First-principles data

We ran r2SCAN on the N_O-H complex near the amorphous Al2O3/bixbyite In2O3(001) interface (7.2 Å away from interface 1, within the bixbyite In2O3) (remark: one site in one model; includes a wider rearrangement of the stack; the passivant doesn't stay bonded at the defect; not checked against measurements) and found that its binding energy (positive if bound) relative to interstitial H 7.3 Å into the bixbyite In2O3 (Fermi level at the VBM of bixbyite In2O3) is -0.60 eV.